When Sr5W2N7 (space group No. 2) is calculated with r²SCAN, the me* (14° from a*) is 1.3 m₀, the effective electron mass along a direction 19° from [010] is 1.8 m₀ and the effective mass of electrons at an angle of 18° to [01−1] is 2.5 m₀.
When RbNaSc2Cl8 (space group No. 148) is calculated with r2SCAN+rVV10, the me* in the ab plane is 17 m₀ and the electron effective mass along c is 30 m₀.
We ran r2SCAN+rVV10 on Ag2GeBr4 (space group No. 43) and found that its electron effective mass along c is 0.36 m₀, its electron effective mass along [100] is 0.46 m₀ and its electron mass parallel to the b-axis is 0.50 m₀.
When K2PaUS6 (space group P4/mmm) is calculated with r2SCAN+rVV10, the me* in the ab plane is 4.0 m₀ and the electron effective mass along c is 5.3 m₀.